Calculated properties

Dy2Au2Sn (P42/mnm) was studied in r²SCAN, where its Dy 5d orbital occupancy per atom equals 2.2, its centroid of the occupied Dy 5d PDOS (E_F = 0) equals -2.89 eV, its Au 5d orbital occupancy per atom equals 9.5, its centroid of the occupied Au 5d PDOS (E_F = 0) equals -5.36 eV, its Sn 5s orbital occupancy per atom equals 1.5 and its centroid of the occupied Sn 5s PDOS (E_F = 0) equals -7.51 eV. C20H18F4N2NiO6 (P-1) was studied in r2SCAN+rVV10, where its on-site magnetic moment m_N equals 0.04 Bohr magnetons and its on-site magnetic moment m_Ni equals 1.66 Bohr magnetons. Within r²SCAN, RbNa2NbO4 (I-42m) is found to have a m_n* parallel to the (001) plane of 0.64 m_0 and an electron effective mass along c of 0.73 m_0. Ga3Cu7Ca2 (P2/m) was studied in r²SCAN, where its average Bader volume of Ca equals 13.3 Å³, its average Bader volume of Cu equals 15.3 Å³ and its average Bader volume of Ga equals 17.6 Å³.